DFT results

compound & space group & method & result \\
\hline
ScMgPt2Al2 & P-3m1 & r²SCAN & imaginary part of the interband dielectric function at 3 eV 9.7; imaginary part of the interband dielectric function at 5 eV 7.6 \\
GaAu5Mg2 & I4/mmm & r²SCAN & imaginary part of the interband dielectric function at 0.5 eV 76; imaginary part of the interband dielectric function at 0.75 eV 60; imaginary part of the interband dielectric function at 1 eV 55; imaginary part of the interband dielectric function at 1.25 eV 40; imaginary part of the interband dielectric function at 1.5 eV 22; imaginary part of the interband dielectric function at 2 eV 11 \\
CuPd2Sc & P4/mmm & r²SCAN & imaginary part of the interband dielectric function at 3 eV 16; imaginary part of the interband dielectric function at 5 eV 7.8 \\
Ni3Sc2Si & R-3m & r²SCAN & imaginary part of the interband dielectric function at 0.5 eV 85; imaginary part of the interband dielectric function at 0.75 eV 54; imaginary part of the interband dielectric function at 1 eV 30; imaginary part of the interband dielectric function at 1.25 eV 25; imaginary part of the interband dielectric function at 1.5 eV 23; imaginary part of the interband dielectric function at 2 eV 14 \\
Ni2Zr3Hf & Fmm2 & r²SCAN & imaginary part of the interband dielectric function at 3 eV 14; imaginary part of the interband dielectric function at 5 eV 7.2 \\
ScPd12Bi3 & P4/mmm & r²SCAN & imaginary part of the interband dielectric function at 3 eV 14; imaginary part of the interband dielectric function at 5 eV 7.3 \\
Ga4Pd4Mg3 & Immm & r²SCAN & imaginary part of the interband dielectric function at 0.5 eV 107; imaginary part of the interband dielectric function at 0.75 eV 78; imaginary part of the interband dielectric function at 1 eV 53; imaginary part of the interband dielectric function at 1.25 eV 40; imaginary part of the interband dielectric function at 1.5 eV 23; imaginary part of the interband dielectric function at 2 eV 16 \\
Zr6InSn & P-6m2 & r²SCAN & imaginary part of the interband dielectric function at 0.5 eV 85; imaginary part of the interband dielectric function at 0.75 eV 60; imaginary part of the interband dielectric function at 1 eV 52; imaginary part of the interband dielectric function at 1.25 eV 40; imaginary part of the interband dielectric function at 1.5 eV 27; imaginary part of the interband dielectric function at 2 eV 20 \\
Sb2Te3 & Fdd2 & r2SCAN+rVV10 & imaginary part of the interband dielectric function at 0.5 eV 26; imaginary part of the interband dielectric function at 0.75 eV 44; imaginary part of the interband dielectric function at 1 eV 49; imaginary part of the interband dielectric function at 1.25 eV 36; imaginary part of the interband dielectric function at 1.5 eV 39; imaginary part of the interband dielectric function at 2 eV 35 \\
Hf2SbTe2 & P2_1/m & r2SCAN+rVV10 & imaginary part of the interband dielectric function at 3 eV 9.9; imaginary part of the interband dielectric function at 5 eV 8.8 \\
ZnCu2Pt & Pmmn & r²SCAN & imaginary part of the interband dielectric function at 3 eV 9.1; imaginary part of the interband dielectric function at 5 eV 6.3 \\
AlAuHo & Pnma & r²SCAN & imaginary part of the interband dielectric function at 0.5 eV 51; imaginary part of the interband dielectric function at 0.75 eV 36; imaginary part of the interband dielectric function at 1 eV 35; imaginary part of the interband dielectric function at 1.25 eV 30; imaginary part of the interband dielectric function at 1.5 eV 22; imaginary part of the interband dielectric function at 2 eV 17 \\
ZnNi2La & Pmmn & r²SCAN & imaginary part of the interband dielectric function at 3 eV 12; imaginary part of the interband dielectric function at 5 eV 5.1 \\
CuPt2Mo & P4/mmm & r²SCAN & imaginary part of the interband dielectric function at 3 eV 23; imaginary part of the interband dielectric function at 5 eV 7.8 \\
BiIn5 & C2/m & r²SCAN & imaginary part of the interband dielectric function at 0.5 eV 130; imaginary part of the interband dielectric function at 0.75 eV 67; imaginary part of the interband dielectric function at 1 eV 51; imaginary part of the interband dielectric function at 1.25 eV 41; imaginary part of the interband dielectric function at 1.5 eV 34; imaginary part of the interband dielectric function at 2 eV 25 \\
Bi4PtPd2 & C2/m & r2SCAN+rVV10 & imaginary part of the interband dielectric function at 3 eV 11; imaginary part of the interband dielectric function at 5 eV 5.6 \\
BaLa3Ru & Pmmm & r²SCAN & imaginary part of the interband dielectric function at 0.5 eV 46; imaginary part of the interband dielectric function at 0.75 eV 42; imaginary part of the interband dielectric function at 1 eV 33; imaginary part of the interband dielectric function at 1.25 eV 23; imaginary part of the interband dielectric function at 1.5 eV 19; imaginary part of the interband dielectric function at 2 eV 17 \\
Sr2Pd3Bi3 & Immm & r2SCAN+rVV10 & imaginary part of the interband dielectric function at 3 eV 9.3; imaginary part of the interband dielectric function at 5 eV 6.4 \\
WVNbTi & F-43m & r²SCAN & imaginary part of the interband dielectric function at 3 eV 20; imaginary part of the interband dielectric function at 5 eV 15 \\
LiRh2Ga & Fm-3m & r²SCAN & imaginary part of the interband dielectric function at 0.5 eV 29; imaginary part of the interband dielectric function at 0.75 eV 16; imaginary part of the interband dielectric function at 1 eV 11; imaginary part of the interband dielectric function at 1.25 eV 13; imaginary part of the interband dielectric function at 1.5 eV 8.2; imaginary part of the interband dielectric function at 2 eV 6.8 \\
SrRhSb & Pnma & r²SCAN & imaginary part of the interband dielectric function at 3 eV 9.2; imaginary part of the interband dielectric function at 5 eV 5.5 \\
AgMgSb & Pnma & r²SCAN & imaginary part of the interband dielectric function at 3 eV 22; imaginary part of the interband dielectric function at 5 eV 7.1 \\
Ga2PdSc2 & C2/m & r²SCAN & imaginary part of the interband dielectric function at 0.5 eV 67; imaginary part of the interband dielectric function at 0.75 eV 54; imaginary part of the interband dielectric function at 1 eV 40; imaginary part of the interband dielectric function at 1.25 eV 30; imaginary part of the interband dielectric function at 1.5 eV 21; imaginary part of the interband dielectric function at 2 eV 13 \\
ZnCuRh2 & Cm & r²SCAN & imaginary part of the interband dielectric function at 3 eV 15; imaginary part of the interband dielectric function at 5 eV 6.1 \\